Calculated properties

| Formula | Case | Functional | Remark | Result |
|---|---|---|---|---|
| Al diffusion along the fcc Rh Σ3[1-10](111) STGB | - | r²SCAN | this method missed its lab check | ΔE_sub of Al relative to the most stable Al state there 0.00 eV; E(Al_Rh + V_Rh pair) − E(most stable Al state there) 1.54 eV |
| boundary diffusion of Al along the Σ5 (001) TGB in face-centered cubic Ir | - | r²SCAN | this method missed its lab check | ΔE_sub of Al relative to the most stable Al state there 0.00 eV; E(Al_Ir + V_Ir pair) − E(most stable Al state there) 1.21 eV; relative stability of the Al interstitial/interstitialcy (energy above the lowest-energy Al state there) 1.86 eV |
| Al diffusion along the coincidence interface of Cu(111) with N-terminated wurtzite AlN(000-1) | matched at 13:9 surface cells, rotated by 13.9°, AlN strained by -2.2% and -2.2% | GGA-PBEsol | the same calculation in r2SCAN missed its lab check; an idealized interface; the cell's two interfaces act on each other across the thin layer | ΔE_sub of Al relative to the most stable Al state there 0.00 eV; E(Al_Cu + V_Cu pair) − E(most stable Al state there) 0.34 eV; relative stability of the Al interstitial/interstitialcy (energy above the lowest-energy Al state there) 0.18 eV |